Calculated properties

SrAg2Sn2 (space group I4/mmm) / LDA / mean density of states in a window of roughly ±0.2 eV centred on EF 0.316 states/eV per atom
TiPtSe₄ (space group P2/m), 8 GPa / PBE+D3(BJ) (remark: doubtful) / mean density of states in a window of roughly ±0.2 eV centred on EF 0.273 states/eV per atom
ordered Pd₂Ge₀.₅Si₀.₅ (space group P6̄m2), in the Ru₄GeSi lattice / r2SCAN+rVV10 / mean density of states in a window of roughly ±0.2 eV centred on EF 0.401 states/eV per atom
SnSSe (space group R3m) / r²SCAN / mean density of states in a window of roughly ±0.2 eV centred on EF 0.274 states/eV per atom / mean magnitude of the group velocity on the Fermi surface 5.113 10⁵ m/s
ordered Ta₀.₅Nb₀.₅Co₃ (space group P4/mmm), -2% uniaxial strain parallel to [100] / LDA / mean density of states in a window of roughly ±0.2 eV centred on EF 0.995 states/eV per atom / strain-induced change in total energy 3.484 meV atom⁻¹ / σ_uniaxial (tensile > 0) -5.354 GPa
Au4CoIn2Sn (space group Pmm2) / r²SCAN / mean density of states in a window of roughly ±0.2 eV centred on EF 0.905 states/eV per atom / spin polarization around the Fermi energy -64.57 % / highest spin magnetic moment among all atomic sites 2.109 Bohr magnetons
SrAg₂Ga (space group R3̄m), in the SrCu₂Ga lattice / r²SCAN / mean density of states in a window of roughly ±0.2 eV centred on EF 0.412 states/eV per atom / mean magnitude of the group velocity on the Fermi surface 7.748 10⁵ m/s
CoNiB (space group Ima2) / PBE / mean density of states in a window of roughly ±0.2 eV centred on EF 1.070 states/eV per atom / spin polarization around the Fermi energy -40.11 % / highest spin magnetic moment among all atomic sites 0.487 Bohr magnetons
ordered Ta₀.₇₅Nb₀.₂₅C (space group Cmmm) / r²SCAN / mean density of states in a window of roughly ±0.2 eV centred on EF 0.316 states/eV per atom
CoRh (space group P6̄m2) / PBE / mean density of states in a window of roughly ±0.2 eV centred on EF 1.133 states/eV per atom / mean magnitude of the group velocity on the Fermi surface 3.521 10⁵ m/s / spin polarization around the Fermi energy -21.34 % / highest spin magnetic moment among all atomic sites 1.930 Bohr magnetons
zinc blende Sn₀.₅Ge₀.₅ / PBEsol+SOC (remark: doubtful) / mean density of states in a window of roughly ±0.2 eV centred on EF 0.049 states/eV per atom
NiTe, sheet, +2.4% biaxial strain in its plane / PBE / mean density of states in a window of roughly ±0.2 eV centred on EF 0.918 states/eV per atom / avg. in-plane σ2D (tension > 0) 1.052 N/m
SiC3 (space group Pmm2), at 4 GPa / PBE+D3(BJ) / mean density of states in a window of roughly ±0.2 eV centred on EF 0.054 states/eV per atom
ordered Sn₀.₅Si₁.₅GeC (space group Pm), shear strain of +1.2% between the [001] and [010] directions / PBEsol (remark: doubtful: the k-mesh, or the interpolation on it, may be too coarse) / mean density of states in a window of roughly ±0.2 eV centred on EF 0.243 states/eV per atom
Pd₃Fe (space group Pm3̄m), in the Ni₃Fe lattice / TPSS / mean density of states in a window of roughly ±0.2 eV centred on EF 0.861 states/eV per atom / mean magnitude of the group velocity on the Fermi surface 3.308 10⁵ m/s / spin polarization around the Fermi energy -50.36 % / highest spin magnetic moment among all atomic sites 2.837 Bohr magnetons; vs lab value: unstrained Pd3Fe (Cu3Au type, Pm-3m): ordered moment 2.72 μB (for Fe, ordered state)
FeMn₂CSn (space group P4/mmm), 8 GPa / PBEsol / mean density of states in a window of roughly ±0.2 eV centred on EF 0.919 states/eV per atom / spin polarization around the Fermi energy -22.00 % / highest spin magnetic moment among all atomic sites 1.092 Bohr magnetons
IrCu2Al3 (space group Fmm2) / LAK / mean density of states in a window of roughly ±0.2 eV centred on EF 0.341 states/eV per atom
In₄ISe₂S (space group Cm) / rev-vdW-DF2 / mean density of states in a window of roughly ±0.2 eV centred on EF 0.482 states/eV per atom
TiSn₂Se₆ (space group R3̄) / r2SCAN+SOC / mean density of states in a window of roughly ±0.2 eV centred on EF 0.316 states/eV per atom
PtCuAl (space group P3m1) / LDA (VWN) / mean density of states in a window of roughly ±0.2 eV centred on EF 0.439 states/eV per atom
Hf₅CN₄ (space group R3̄m), -3.6% biaxial strain parallel to (0001), zero out-of-plane strain / WC / mean density of states in a window of roughly ±0.2 eV centred on EF 0.264 states/eV per atom
Mo₂NbCN₂ (space group Pm), ε_biax = -2.4% in the (001) plane / PBEsol / mean density of states in a window of roughly ±0.2 eV centred on EF 0.387 states/eV per atom / strain-induced change in total energy 17.44 meV atom⁻¹ / mean biaxial stress (tension positive) -10.41 GPa
ordered In₀.₅Ga₀.₅Sb (space group P3m1) / PBE (remark: doubtful) / mean density of states in a window of roughly ±0.2 eV centred on EF 0.025 states/eV per atom
La₂Au₄AgPb (space group R3̄m), -3% biaxial strain parallel to (101̄0), zero out-of-plane strain / PBE / mean density of states in a window of roughly ±0.2 eV centred on EF 0.384 states/eV per atom / strain-induced change in total energy 23.71 meV atom⁻¹ / mean biaxial stress (tension positive) -5.703 GPa